TiZrMg$_{4}$O$_{8}$ (#2) was studied in rigid-ion Morse (force field), where its bulk modulus B$_{0}$ equals 149 GPa. Within BEEF-vdW, the (110) surface of CoCuInBi (Pmc21) (6.4 Å film) is found to have a DOS within ~0.2 eV of E$_{F}$ of 0.750 states/eV per atom, a spin polarisation in the vicinity of the Fermi level of -42.65 % and a max. atomic spin moment m$_{s}$ of 1.184 Bohr magnetons.